Computed values

HSE06 hybrid DFT predicts that Si on C's site near the interface of nitrided SiO2 on the polar faces of 4H-SiC (3.1 Å into the 4H-SiC from interface 2, the C face, (000-1), of 4H-SiC against nitrided SiO2, at a site bonded to 4 Si) (remark: one site in one model) has a total spin magnetization in charge state -2 of 0.00 Bohr magnetons, a closest-neighbor bond length of the Si atom, to C, charge state -2 of 2.124 Å and an IAO charge of the Si atom, charge state -2 of 0.24 e.